An Au substitutional in Ge (at the measured lattice, charge -2, spin 1/2, about Cs symmetry, nucleus: Ge with 4 Ge at 2.45 to 2.46 Å, 7.94 Å from the atom with the most spin, mean of 2 alike) was studied in HSE06 hybrid DFT (remark: sensitive to the k-mesh; the isotropic part lacks core polarization), where its ⁷³Ge principal hyperfine coupling constant of smallest magnitude equals -7.43 MHz, its ⁷³Ge hyperfine principal value A$_{2}$ (ordered by magnitude) equals -7.64 MHz and its ⁷³Ge principal hyperfine coupling constant (largest in magnitude) equals -11.7 MHz.